Computed values

An O atom (bonded to 3 In; 1.93 Å from the defect) at interstitial H (charge -1; as a hydroxyl; nearest metals Zn at 2.4 Å, Zn at 2.5 Å, In at 2.7 Å, In at 2.8 Å and In at 3.0 Å) in amorphous oxide of In and Zn in the atomic ratio 2:1 was studied in r2SCAN (remark: not checked against measurements; a learned potential made the glass; metals trap two of the electrons, and in HSE06 such forms are almost never as stable as charge +1; includes a lasting rearrangement of the glass; without the cell's charged background, about 0.2 eV higher per unit of positive charge; with the core hole its sign may differ), where its O 1s binding energy shift without final-state effects, relative to the O average in the defect-free film equals 0.12 eV and its initial-state O 1s core-level binding energy shift relative to the same atom in the defect-free structure equals 0.17 eV.